{"formula": "Nb20Co3Pt6Al", "sg": "P2/m", "xc": "r²SCAN", "bulk elastic modulus [GPa]": 208}